Calculated properties

| compound | system | method | remark | result |
|---|---|---|---|---|
| an adlayer of SiCl on Si-terminated tetragonal MoSi2(112) | 1.24 nm² cell | RPBE//rev-vdW-DF2 | not checked against measurements; the surface itself rearranges | mean formation energy per adsorbate (3.2 per nm², against SiH4(g), HCl(g) and H2(g)) -0.80 eV; mean formation energy per adsorbate (8.1 per nm², against SiH4(g), HCl(g) and H2(g)) -0.54 eV |
| Mo overlayer of adatoms on Si-terminated Mo₅Si₃(110) | 1.01 nm² cell | optB88-vdW//rev-vdW-DF2 | not checked against measurements | mean formation energy per adsorbate (1.0 per nm², against Mo(s)) 1.60 eV; mean formation energy per adsorbate (14.9 per nm², against Mo(s)) 0.58 eV; mean formation energy per adsorbate (17.9 per nm², against Mo(s)) 0.73 eV |
| N(CH₃)₂ adsorbed on Mo(321) | 1.11 nm² cell | rev-vdW-DF2 | - | mean formation energy per adsorbate (0.9 per nm², against CH4(g), NH3(g) and H2(g)) 0.02 eV; mean formation energy per adsorbate (1.8 per nm², against CH4(g), NH3(g) and H2(g)) 0.00 eV; mean formation energy per adsorbate (2.7 per nm², against CH4(g), NH3(g) and H2(g)) -0.01 eV; mean formation energy per adsorbate (3.6 per nm², against CH4(g), NH3(g) and H2(g)) 0.08 eV; mean formation energy per adsorbate (4.5 per nm², against CH4(g), NH3(g) and H2(g)) 0.33 eV; mean formation energy per adsorbate (5.4 per nm², against CH4(g), NH3(g) and H2(g)) 0.64 eV |
| layer of O adatoms on the (110) surface of CoSi₂ with mixed Co-Si termination | 1.21 nm² cell | r2SCAN+rVV10//rev-vdW-DF2 | not checked against measurements; the surface itself rearranges; may be too high, as it was run without spin | mean formation energy per adsorbate (9.9 per nm², against O2(g)) -3.83 eV |
| NH adsorbed on Al/Ru-terminated RuAl(110) | 1.01 nm² cell | optB88-vdW//rev-vdW-DF2 | not checked against measurements; the surface itself rearranges | mean formation energy per adsorbate (13.8 per nm², against NH3(g) and H2(g)) 0.02 eV; mean formation energy per adsorbate (15.8 per nm², against NH3(g) and H2(g)) 0.26 eV |
| adlayer of IrCp on Ir(111) | 1.03 nm² cell | RPBE//rev-vdW-DF2 | not checked against measurements; a forced packing, past saturation | mean formation energy per adsorbate (4.8 per nm², against Ir(s), CH4(g) and H2(g)) 7.59 eV |
| atomic N adsorbed on Si-terminated RhSi(011) (MnP structure type, axes b < a < c) | 1.58 nm² cell | r2SCAN+rVV10//rev-vdW-DF2 | not checked against measurements; the surface itself rearranges; at best metastable in rev-vdW-DF2; may be too high, as it was run without spin | mean formation energy per adsorbate (13.9 per nm², against N2(g)) 0.67 eV |
| SiH adsorbed on Rh(211) | 1.07 nm² cell | optB88-vdW//rev-vdW-DF2 | - | mean formation energy per adsorbate (0.9 per nm², against SiH4(g) and H2(g)) -2.48 eV; mean formation energy per adsorbate (3.7 per nm², against SiH4(g) and H2(g)) -2.38 eV; mean formation energy per adsorbate (5.6 per nm², against SiH4(g) and H2(g)) -2.17 eV; mean formation energy per adsorbate (7.5 per nm², against SiH4(g) and H2(g)) -2.01 eV; mean formation energy per adsorbate (9.4 per nm², against SiH4(g) and H2(g)) -1.91 eV; mean formation energy per adsorbate (11.2 per nm², against SiH4(g) and H2(g)) -1.78 eV |
| Si adatom overlayer on Ni/Si-terminated NiSi(111) | 1.16 nm² cell | r2SCAN+rVV10//rev-vdW-DF2 | not checked against measurements | mean formation energy per adsorbate (0.9 per nm², against SiH4(g) and H2(g)) -0.79 eV; mean formation energy per adsorbate (2.6 per nm², against SiH4(g) and H2(g)) -0.77 eV; mean formation energy per adsorbate (13.0 per nm², against SiH4(g) and H2(g)) -0.20 eV |
| CHC-covered Si/Ti-terminated C54-TiSi₂(131) (a < b < c setting) | 1.11 nm² cell | optB88-vdW//rev-vdW-DF2 | not checked against measurements; the surface itself rearranges; at best metastable in rev-vdW-DF2 | mean formation energy per adsorbate (10.9 per nm², against CH4(g) and H2(g)) 3.71 eV |
| adlayer of MeCp on Si-terminated ZrSi2(021) (axes c < a < b) | 0.92 nm² cell | r2SCAN+rVV10//rev-vdW-DF2 | not checked against measurements | mean formation energy per adsorbate (1.1 per nm², against CH4(g) and H2(g)) 6.14 eV; mean formation energy per adsorbate (2.2 per nm², against CH4(g) and H2(g)) 6.34 eV; mean formation energy per adsorbate (3.3 per nm², against CH4(g) and H2(g)) 6.64 eV; mean formation energy per adsorbate (4.4 per nm², against CH4(g) and H2(g)) 6.89 eV; mean formation energy per adsorbate (5.5 per nm², against CH4(g) and H2(g)) 7.31 eV |
| RuSi(110) surface in the CsCl structure, terminated by Ru and Si together, with adsorbed C atoms | 0.97 nm² cell | optB88-vdW//rev-vdW-DF2 | not checked against measurements | mean formation energy per adsorbate (1.0 per nm², against CH4(g) and H2(g)) 2.19 eV; mean formation energy per adsorbate (4.1 per nm², against CH4(g) and H2(g)) 2.47 eV |